the KYHf3CN4 (0001) surface (P6_3mc) was studied in r²SCAN (remark: may be polar), where its surface energy σ equals 0.80 J/m^2.
Within r²SCAN, the (11-20) surface of Mg2Cd2InAsSe4 (R3m) is found to have a surface energy σ of 0.47 J/m^2.
the RbBiF4 (111) surface (Pnma) was studied in r²SCAN, where its surface energy σ equals 0.34 J/m^2.
the sulvanite-type copper tantalum selenide (310) surface was studied in r2SCAN+rVV10 (remark: may be polar), where its surface energy σ equals 0.78 J/m^2.
Within r2SCAN+rVV10, the Be2SiTe4 (105) surface (I-4) (remark: may be polar) is found to have a surface energy σ of 0.62 J/m^2.
the α-cobalt (0001) surface (P6_3/mmc) was studied in r²SCAN, where its surface energy σ equals 2.18 J/m^2. When Co (β (HCP), P63/mmc) is measured, the mean surface energy is 2.1 J/m².
Within r²SCAN, the platinum(II,IV) oxide (210) surface (Pm-3n) is found to have a surface energy σ of 1.68 J/m^2.
The (201) surface of Ge3SiO8 (C2/m) was studied in r²SCAN, where its surface energy σ equals 1.19 J/m^2.
Within r2SCAN+rVV10, the MgAl2SiP4 (110) surface (Pmc2_1) is found to have a surface energy σ of 1.10 J/m^2.
the KTlBaZn2Si2Te8 (010) surface (P222) was studied in r²SCAN, where its surface energy σ equals 0.20 J/m^2.
Within r²SCAN, the SmAc3Be4O10 (011) surface (P1) is found to have a surface energy σ of 1.21 J/m^2.
Within r²SCAN, the CuPd2Ir3O6 (0001) surface (P-3m1) is found to have a surface energy σ of 1.44 J/m^2.
Within r²SCAN, the Cu4Cd2Zn (01-12) surface (R-3) is found to have a surface energy σ of 1.26 J/m^2.
Within r²SCAN, the half-Heusler titanium cobalt antimonide (111) surface (nonmagnetic calculation) (remark: may be polar) is found to have a surface energy σ of 1.97 J/m^2.
the Cr2SiO5 (102) surface (I4_1/amd) was studied in r²SCAN, where its surface energy σ equals 2.04 J/m^2.
Within r²SCAN, the LuZrHgTl5 (113) surface (P4/mmm) is found to have a surface energy σ of 0.59 J/m^2.